Simulation summary

Formula, Symmetry, Theory, "Calculated direct gap E_g,dir [eV]"
scandium indium aluminum nitride Sc2InAlN4, "R3m, rhombohedral", evGW0@r²SCAN, 2.946